DFT results

Task: estimate the r²SCAN+rVV10 result for Ba2SrPt [Cmmm].
Answer: EFG tensor eigenvalue Vzz for Ba 4.58 ×10²¹ V/m², Ba-site field-gradient asymmetry parameter 0.46, abs(CQ) for Ba 26.1 MHz, highest NQR transition frequency for Ba 13.5 MHz, EFG tensor eigenvalue Vzz for Sr -7.48 ×10²¹ V/m² and Sr-site field-gradient asymmetry parameter 0.08

Q: What does r²SCAN+rVV10 give for C5H5ClN2 [P2_1/c, no. 14]?
A: The ΔE(VB1–VB2) is 0.00 eV.

Task: estimate the r²SCAN+U result for Mn3La2CaO9 [P-3c1, no. 165].
Answer: occupation n_2p per O atom 5.0 and oxygen 2p band centre (filled states only, Fermi level at zero) -3.87 eV

Q: What does DFT (r2SCAN) give for IrFeZr2 [Fm-3m, no. 225]?
A: The D(EF) with spin-orbit interaction is 0.44 per eV per atom and the cohesive energy including spin-orbit coupling is 6.09 eV/atom.

Q: What does DFT (r2SCAN) give for EuU4N5 [R-3m]?
A: The U–N nearest-neighbor distance is 2.38 Å and the Eu–N nearest-neighbor distance is 2.61 Å.

Task: estimate the DFT (r2SCAN) result for BaPt3Cu2 [P6/mmm].
Answer: D(EF) with spin-orbit interaction 0.43 per eV per atom

Task: estimate the DFT (r2SCAN) result for PdLiKF6 [P312, no. 149].
Answer: Bader volume averaged over K sites 20.1 Å³, Bader volume averaged over Li sites 3.0 Å³, Bader volume averaged over Pd sites 10.4 Å³ and Bader volume averaged over F sites 15.5 Å³

Task: estimate the r²SCAN shifted to the HSE06 gap + spin-orbit coupling result for BiLaOSe2 [P4/nmm, no. 129].
Answer: ordinary refractive index at 589 nm 2.56 and refractive index nc at 589 nm 3.30

Q: What does r²SCAN+rVV10 give for In5Se8 [F-43m]?
A: The In–Se nearest-neighbor distance is 2.60 Å.

Task: estimate the hybrid DFT (HSE06) result for KSbOSe [Cc].
Answer: calculated VBM–CBM gap 2.46 eV

Task: estimate the DFT (r2SCAN) result for Pd5MnP [P4/mmm, no. 123].
Answer: ε′(633 nm) -0.61 and imaginary part of the relative permittivity at 633 nm 28

Q: What does hybrid DFT (HSE06) give for Mg2GeS4 [I-42m, no. 121]?
A: The calculated smallest direct band-gap energy Eg,dir is 4.31 eV and the calculated energy gap including spin-orbit interaction is 4.04 eV.